Simulation summary

tetradymite-type Bi2Te2Se (space group R-3m) by DFT-HSE06 -> theoretical Eg (direct) 0.72 eV, bandgap calculated with spin–orbit coupling (SOC) 0.24 eV [experiment: band gap 0.3 eV (n-type), band gap 0.29 eV (maximum of Bi2Te3-Bi2Se3 alloy series, near this composition)]
Y5ZrN6 (space group C2/m) by DFT-r2SCAN -> absolute ratio of negative- to positive-Grüneisen mode contributions to thermal expansion at 300 K, calculated with r²SCAN 0.00 %, direction-averaged CLTE at 300 K (full QHA with r2SCAN) 8.2 ppm/K
zinc-blende magnesium selenide (space group F-43m) by r2SCAN+rVV10 -> net spin moment 0.00 μB per atom
MgAl2SiN4 (space group Pmn2_1) by r2SCAN, from the elastic constants -> vL (polycrystal) 10.64 km s⁻¹, transverse elastic wave velocity vt of the polycrystalline material 6.19 km s⁻¹, elastic Debye temperature 933 K
MgCd4O5 (space group I-4) by DFT-r2SCAN -> crystal density 6.02 g/cm^3, energy above the lowest-energy combination of other phases 102 meV/atom, cohesive energy (E_coh) 3.52 eV/atom
FeNbTe3 (space group P2_1/m) by r2SCAN+rVV10 -> net spin moment 0.00 μB per atom
YMoF6 (space group R-3) by r2SCAN+U -> K0 6 GPa
Zn3BeTe4 (space group P-43m) by AMSET without the carriers' screening of phonons (r2SCAN's bands fitted to HSE06's, with spin-orbit coupling) -> AMSET-calculated hole mobility μh at 900 K 26 cm²/Vs, AMSET power factor S²σ at optimal hole doping at 900 K 19.6 μW/(cm K²), Seebeck coefficient calculated with AMSET at 900 K and a hole concentration of 10¹⁹ cm⁻³ 420 uV/K, ZT_max (p-type, T = 900 K, κph assumed) 0.98, AMSET hole mobility along the second-best axis at 900 K 26 cm²/Vs, polar optical phonon scattering rate of holes in the pure crystal at 900 K 117.3 per ps
Hf3Te2 (space group I4/mmm) by optB86b-vdW -> crystal density 10.73 g/cm^3, energy above the lowest-energy combination of other phases -14 meV/atom, DOS at EF 0.47 per eV per atom
GaAlAsP (space group R3m) by DFT-r2SCAN -> phonon thermal conductivity κph in the direction where it is highest, from the Boltzmann equation with r2SCAN at 300 K 51.58 W/(m·K)
Dy3Pd2In3 (space group P-62m) by r2SCAN+rVV10 -> formation energy from the elements -0.84 eV/atom
ZrNiIr (space group Imma) by DFT-r2SCAN -> modulus of rigidity 97 GPa, Young's modulus E 254 GPa